First-principles data

* OCH3 → CH3 + O (gas phase), parent molecule: methoxy radical: r2SCAN-D4//ωB97X-D3(BJ) (remark: not checked against measurements) bond dissociation energy D_0 3.89 eV
* gas-phase dissociation GeF4(NCMe) → GeF4 + MeCN, NCMe: acetonitrile: r2SCAN-D4//ωB97X-D3(BJ) (remark: not checked against measurements) bond dissociation energy D_0 0.36 eV
* the gas-phase dissociation PH2(CF3) → PH(CF3) + H: ωB97M-V//ωB97X-D3(BJ) (remark: not checked against measurements) bond dissociation energy D_0 3.52 eV
* gas-phase dissociation styrene → Ph + C2H3: ωB97M-V//ωB97X-D3(BJ) (remark: not checked against measurements) bond dissociation energy D_0 4.94 eV
* the gas-phase dissociation CHClBr2 → CHClBr + Br: ωB97M-V//ωB97X-D3(BJ) (remark: not checked against measurements) bond dissociation energy D_0 2.46 eV
* gas-phase dissociation SnMe3(OMe) → SnMe3 + OCH3: B2GP-PLYP-D3(BJ)//ωB97X-D3(BJ) (remark: not checked against measurements) bond dissociation energy D_0 3.53 eV
* gas-phase dissociation BBr3(OMe2) → BBr3 + Me2O: ωB97M-V//ωB97X-D3(BJ) (remark: not checked against measurements) bond dissociation energy D_0 0.60 eV
* the gas-phase dissociation LuOF → LuO + F: r2SCAN-D4//ωB97X-D3(BJ) (remark: not checked against measurements) bond dissociation energy D_0 5.76 eV
* gas-phase dissociation TaCl5(NCMe) → TaCl5 + MeCN, NCMe: acetonitrile: B2GP-PLYP-D3(BJ)//ωB97X-D3(BJ) (remark: not checked against measurements) bond dissociation energy D_0 0.94 eV
* the gas-phase dissociation CF3CH=CF2 → CF2=CH + CF3, parent molecule: 1,1,3,3,3-pentafluoropropene: CCSD(T)//ωB97X-D3(BJ) (remark: not checked against measurements) bond dissociation energy D_0 4.78 eV
* the gas-phase dissociation MoO2(NMe2) → MoO(NMe2) + O: B2GP-PLYP-D3(BJ)//ωB97X-D3(BJ) (remark: not checked against measurements) bond dissociation energy D_0 6.88 eV
* gas-phase dissociation Si(CH2Ph)F3 → Si(CH2Ph)F2 + F: PBE0-D3(BJ)//ωB97X-D3(BJ) (remark: not checked against measurements) bond dissociation energy D_0 6.73 eV
* the gas-phase dissociation SiCl(OH)2 → Si(OH)2 + Cl: ωB97M-V//ωB97X-D3(BJ) (remark: not checked against measurements) bond dissociation energy D_0 2.58 eV
* gas-phase dissociation AlMe2(SH) → AlMe2 + SH: PBE0-D3(BJ)//ωB97X-D3(BJ) (remark: not checked against measurements) bond dissociation energy D_0 4.09 eV
* cleavage of the ZrCl3–CF3 bond in gas-phase Zr(CF3)Cl3: ωB97M-V//ωB97X-D3(BJ) (remark: not checked against measurements) bond dissociation energy D_0 2.82 eV
* the gas-phase dissociation IrH(CO)4 → IrH(CO)3 + CO: B2GP-PLYP-D3(BJ)//ωB97X-D3(BJ) (remark: not checked against measurements) bond dissociation energy D_0 1.25 eV
* MoCl5(SH) → MoCl4(SH) + Cl (gas phase): PBE0-D3(BJ)//ωB97X-D3(BJ) (remark: not checked against measurements) bond dissociation energy D_0 1.07 eV
* cleavage of the AgCl–CO bond in gas-phase AgCl(CO): r2SCAN-D4//ωB97X-D3(BJ) (remark: not checked against measurements) bond dissociation energy D_0 1.40 eV
* gas-phase dissociation B(OEt)2 → B(OEt) + OEt: B2GP-PLYP-D3(BJ)//ωB97X-D3(BJ) (remark: not checked against measurements; a structure keeps a stray imaginary mode) bond dissociation energy D_0 3.65 eV
* AlOBr → AlBr + O (gas phase): r2SCAN-D4//ωB97X-D3(BJ) (remark: not checked against measurements) bond dissociation energy D_0 4.58 eV
* gas-phase dissociation TiMe3 → TiMe2 + CH3: ωB97M-V//ωB97X-D3(BJ) (remark: not checked against measurements) bond dissociation energy D_0 2.72 eV
* gas-phase dissociation HNEt2 → CH3CH2NHCH2 + CH3, parent molecule: diethylamine: PBE0-D3(BJ)//ωB97X-D3(BJ) (remark: not checked against measurements) bond dissociation energy D_0 3.35 eV
* gas-phase dissociation Ta(vinyl)F4 → TaF4 + C2H3: r2SCAN-D4//ωB97X-D3(BJ) (remark: not checked against measurements) bond dissociation energy D_0 3.27 eV
* ReS2 → ReS + S (gas phase): B2GP-PLYP-D3(BJ)//ωB97X-D3(BJ) (remark: not checked against measurements; a ground state's spin is unsure) bond dissociation energy D_0 5.30 eV